Computed values

At the r2SCAN+rVV10 with HSE06 band edges level, SiO2 (001) (P4_12_12) on top of cubic MgSc2S4 (100) shows a valence-band edge of SiO2 above that of MgSc2S4 of -2.77 eV and a conduction-band edge of SiO2 above that of MgSc2S4 of 2.18 eV.
At the r2SCAN level, the TaPd3/β-Ga2O3 (010) contact shows an interface energy per unit area of 1.07 J m⁻².
According to HSE06, O in place of As at the interface of Pt(001) on GaAs(001) (1.56×10¹⁴ per cm²) (remark: a lone dopant may differ; an idealized interface; the same calculation in r2SCAN failed its lab check on Si and Ge) has a Schottky barrier height for electrons of 0.57 eV and a valence-band Schottky barrier of 0.78 eV.
At the r2SCAN+rVV10 with HSE06 band edges level, TaN (11-20) (P-62m) on cubic SrTiO3 (100) (remark: this method failed a lab check: a barrier's change between two metals on one substrate) shows an electron barrier height of 0.31 eV and a hole barrier height of 3.03 eV.
At the r2SCAN with HSE06 band edges level, the Zr3Ir/SiGe (110) contact (remark: this method failed its lab check) shows an electron barrier height of 0.54 eV and a hole barrier height of 0.49 eV.
At the r2SCAN with HSE06 band edges level, the Au2Ga/diamond (100) contact (remark: this method failed its lab check) shows an electron barrier height of 4.52 eV and a hole barrier height of 0.78 eV.
According to HSE06 + SOC, the interface of Si0.4375Ge0.5625 with Si0.8125Ge0.125Sn0.0625 (substrate: Si0.75Ge0.25(001)) has a conduction-band edge of Si0.8125Ge0.125Sn0.0625 above that of Si0.4375Ge0.5625 of -0.175 eV, a valence-band edge of Si0.4375Ge0.5625 above that of Si0.8125Ge0.125Sn0.0625 of 0.203 eV, a calculated band gap E_g of Si0.4375Ge0.5625 of 0.854 eV and a calculated band gap E_g of Si0.8125Ge0.125Sn0.0625 of 0.883 eV.
At the r2SCAN level, the Ag3Sb/GaN (10-10) contact shows an interface energy per unit area of 1.44 J m⁻².